Simulation summary

Calculations on orthorhombic (oIII, Pca2_1) ZrO$_2$ with 1.56% of its oxygen sites left vacant without charge compensation ((001)-oriented layer strained -2% along both in-plane axes, Zr$_{32}$O$_{63}$ cell) with r2SCAN+rVV10 (remark: not checked against measurements) yield a lattice constant a of 5.165 Å, a lattice constant b of 4.960 Å and a lattice constant c of 5.145 Å.